Simulation summary

Formula & Space group & Case & Method & Remark & Result \\
\hline
tetragonal LuNi2Ge2(1 0 4) slab & I4/mmm, no. 139 & spin polarisation off & r2SCAN+rVV10 & - & surface energy per unit area 1.55 J/m^2 \\
tetragonal YCo2Si2 & I4/mmm, no. 139 & - & DFT-r2SCAN & - & enthalpy of formation -0.76 eV/atom \\
SrAl2Ge2O8 & C2/c & - & DFT-r2SCAN & - & volume 14.5 Å³ per atom \\
Ti4CN3 & R-3m & - & DFT-r2SCAN & - & net magnetic moment μ 0.00 μB/atom \\
rhombohedral Sr3Nb2O8 & R-3m, no. 166 & gap: G0W0, wavelength: 589, thickness: 500 & r2SCAN with independent particles and G0W0's gap & - & difference in optical absorption threshold between polarizations 0.20 eV; α(589 nm) 0.00 per μm; maximum theoretical power conversion efficiency (PCE) of a solar absorber layer 500 nm thick 0.0 %; high-frequency dielectric constant ε∞ in the independent-particle approximation 3.45; νd 46.7 \\
tetragonal Ag2HgSiTe4(0 0 1) slab & I-42m, no. 121 & - & the study of adsorption in HSE06+D4 (starting from r2SCAN+rVV10's structures) & - & oxygen adsorption energy E_ads at the HSE06-D4 level 0.86 eV; sulfur adsorption energy E_ads at the HSE06-D4 level 0.79 eV; difference in adsorption energies ΔE_ads(O) − ΔE_ads(S) from D4-corrected HSE06 0.072 eV \\
Ca2Sb2O7 & Imma & - & DFT-HSE06 & without LO-TO splitting & top zone-centre optical mode 857 cm⁻¹ \\
tetragonal BiCo2O6 & P4_2/mnm, no. 136 & - & the RPA on formation and cohesion (on r2SCAN's orbitals) & - & E_coh (RPA) 3.74 eV/atom \\